DFT results

Heusler Co$_{2}$GeMn, Ni$_{Ge}$ center, 1 in 8
functional: PBEsol
average DOS within approximately ±0.4 eV of the Fermi level: 0.617 states/eV per atom
spin polarisation in the vicinity of the Fermi level: 36.77 %
total magnetic moment per cell: 37.57 Bohr magnetons
largest single-site spin moment (m$_{max}$): 2.881 Bohr magnetons

B2 AlRu in Pm$\bar{3}$m, cubic, Sc$_{Ru}$ center, 1 in 16
functional: PBEsol
average DOS within approximately ±0.4 eV of the Fermi level: 0.764 states/eV per atom

Ti3FePd12 in P-6m2, neutral B interstitial, 48-atom cell
functional: r2SCAN
average DOS within approximately ±0.4 eV of the Fermi level: 0.366 states/eV per atom
spin polarisation in the vicinity of the Fermi level: -26.98 %
largest single-site spin moment (m$_{max}$): 3.620 Bohr magnetons

B20 NiSi, Al$_{Si}$ center, 1 in 16
functional: LDA
remark: doubtful: the average over energy may be far from the value at the Fermi level itself, and can even change the other way
average DOS within approximately ±0.4 eV of the Fermi level: 0.343 states/eV per atom

IrNi2Ge in P4/mmm, Cu substituting for Ir, 1 in 8
functional: MS0
average DOS within approximately ±0.4 eV of the Fermi level: 0.642 states/eV per atom

Hf2GeN in P63/mmc
functional: AM05
average DOS within approximately ±0.4 eV of the Fermi level: 0.382 states/eV per atom

AgBa$_{2}$In$_{4}$Zn$_{3}$ in P$\bar{4}$m2, tetragonal, H$_{i}^{0}$ center, 30-atom cell
functional: AM05
average DOS within approximately ±0.4 eV of the Fermi level: 0.484 states/eV per atom

CuNi$_{2}$Sn in Pmmm, orthorhombic
functional: PBEsol
average DOS within approximately ±0.4 eV of the Fermi level: 0.567 states/eV per atom
shear modulus (VRH average): 61.07 GPa
Hill-averaged Young's modulus: 163.7 GPa
highest Gamma-point phonon wavenumber of the calculated cell: 245.5 cm⁻¹
ν$_{H}$: 0.340
longitudinal sound speed in the polycrystalline material: 5.101 km/s

Ag$_{2}$In in P$\bar{6}$m2, hexagonal, v$_{In}^{0}$ center (site 3 of 3), 48-atom cell
functional: LDA
remark: doubtful
average DOS within approximately ±0.4 eV of the Fermi level: 0.252 states/eV per atom

Zr2Ni2Sn in P42/mnm
functional: vdW-DF
average DOS within approximately ±0.4 eV of the Fermi level: 0.575 states/eV per atom

NbRu$_{6}$Ta$_{2}$Ti$_{3}$ in P$\bar{3}$m1, trigonal, Nb$_{Ru}^{0}$ center (next to 1 Nb, 3 Ta and 4 Ti), 36-atom cell
functional: HISS
average DOS within approximately ±0.4 eV of the Fermi level: 0.302 states/eV per atom

MnCu2In in Fm-3m
functional: PBEsol
average DOS within approximately ±0.4 eV of the Fermi level: 0.376 states/eV per atom
spin polarisation in the vicinity of the Fermi level: -17.82 %
largest single-site spin moment (m$_{max}$): 3.610 Bohr magnetons